Simulation summary

At the optB86b-vdW level, rock salt SnP shows an incompressibility of 78 GPa.
According to PBE, GaIn2AlN2As2 (space group P2, monoclinic) has a minimum first-shell coordination distance d_min of In of 2.325 angstrom and a maximum first-shell In–neighbour separation r_max of 2.561 angstrom.